PET-OMAD-S (machine-learned potential) predicts that Hf<sub>2</sub>ZrPtSe<sub>7</sub>Te in Pm (remark: doubtful: it includes the strain energy of another functional's geometry) has a ΔH<sub>mix</sub> relative to Hf<sub>2</sub>Zr<sub>2</sub>Se<sub>7</sub>Te (Pm) and Hf<sub>2</sub>Pt<sub>2</sub>Se<sub>7</sub>Te (Pm) of 22.34 meV per atom.